Within SevenNet-0 (machine-learned potential), LiPbBr<sub>3</sub> (P2<sub>1</sub>/m, no. 11) is found to have an elastic Debye temperature of 78.65 K.
Within HSE06, PtPdIn (C2/m, no. 12) ([010]–[001] shear strain: +3.6%) is found to have a computed band gap of 0.00 eV.